First-principles data

crystal, case, method, remark, "C 1s core-level binding energy (CLBE, from the surface's pre-adsorption vacuum level, aligned to one measured peak) [eV]"
α-cristobalite SiO2(101) with 4.9 single silanols per nm², "C atom (in C4H10GaO3; bonded to 2 H, C and Ga; one of 2 alike) of the adsorbed product of the step O-GaEt2* + O3 → O-GaEt(CH2CH2-OOOH)* (earlier: GaEt3 binds at O-H and loses Et as C2H6), coverage 0.61 per nm²", r²SCAN ΔSCF on r²SCAN+rVV10 geometries, "its lab check passed, but had no case like this; the product may have lower forms", 289.39